First-principles data

HSE predicts that C4H4F3LiO6S (#14) has a calculated energy band gap of 8.05 eV.

r²SCAN predicts that Bi2Ca2O2S3 (#12) has a mean Bader atomic volume of calcium of 13.5 Å³, a mean Bader atomic volume of bismuth of 21.5 Å³, a mean Bader atomic volume of oxygen of 16.7 Å³ and a mean Bader atomic volume of sulfur of 31.0 Å³.

r2SCAN+U gives Rb2CuV2O12P2 (#14) a net magnetization of 0.043 T.

HSE gives Na3La2YS6 (C2/m) a calculated energy band gap of 3.36 eV.

r2SCAN+rVV10 gives DySBr (#59) (remark: 4f levels left out) a hull distance of 0.0 meV/atom and a D_calc of 5.26 g/cm^3. As measured, it has a density of 5.24 g/cm³ (FeOCl type, X-ray density).

r²SCAN predicts that Cu5Ni (#8) has an unscreened intraband plasma energy of 6.58 eV, an unscreened plasma energy (minimum over polarisation directions) of 6.51 eV, a negative of the ratio of the real to the imaginary part of the permittivity at 633 nm of 0.78, a solar-weighted absorptance of an optically thick sample of 28 %, a visible light transmittance of a 10 nm film of 28 % and a bandwidth of hyperbolic dispersion of 0.00 eV.

r2SCAN+rVV10 gives C10H8CdN2O2S2 (#14) a volume of 11.2 A^3/atom.

r²SCAN predicts that ordered RuSb1.5P0.5 (#6) has an incompressibility of 136 GPa.

r²SCAN gives Ga2Pt3As (#63) a bandwidth of hyperbolic dispersion of 0.00 eV and a ⟨ε2^inter⟩ (800–2500 nm) of 44.

r²SCAN gives InAuAg4 (#65) an Ag 4d partial density of states at the Fermi level per eV per Ag atom of 0.043, an Au 5d partial density of states at the Fermi level per eV per Au atom of 0.070, an In 5s partial density of states at the Fermi level per eV per In atom of 0.11 and an In 5p partial density of states at the Fermi level per eV per In atom of 0.50.

r²SCAN predicts that aluminum has an optical dielectric constant (real part, 633 nm) of -61 and an optical dielectric constant (imaginary part, 633 nm) of 49.

r²SCAN gives Ir6MnTi (#123) a Ti 3d partial density of states at the Fermi level per eV per Ti atom of 0.41, a Mn 3d partial density of states at the Fermi level per eV per Mn atom of 0.63 and an Ir 5d partial density of states at the Fermi level per eV per Ir atom of 0.75.